r2SCAN+rVV10//rev-vdW-DF2 predicts that H transfer from H2O* to hfac* to form Hhfac* and OH* on the Ir(111) surface (Hhfac: hexafluoroacetylacetone (enol), hfac: hexafluoroacetylacetonate) (remark: the same calculation in rev-vdW-DF2 missed its lab check; a lower minimum lies just before the saddle; the top lies below the separated reactants or products) has an activation energy Ea (reference: reactants adsorbed separately) of 0.14 eV.

r2SCAN+rVV10//rev-vdW-DF2 gives the reaction CH2CCH* + O* → CHCCH* + OH* on Mo(321) (remark: the same calculation in rev-vdW-DF2 missed its lab check) an activation energy Ea (reference: reactants adsorbed separately) of 1.61 eV.